## amorphous-phase In2O3, reaction In-O + H2 → In-H + H-O of one molecule with one In-O bond, at one 2.23 Å bond picked as typical, with the attacked In bonded to 6 O, and the leaving O to 4 In at angles of 101°, 103° and 114° to the bond, at the transition state
r2SCAN+rVV10 results
remark: a learned potential made the glass; reducing the cations instead may be far more favourable
separation between the In under attack and the departing O: 2.97 Å
separation between the In under attack and the incoming molecule's attacking H: 2.26 Å
d(H_attacking–H_transferred): 0.77 Å
interatomic distance between the departing O and the migrating H: 1.69 Å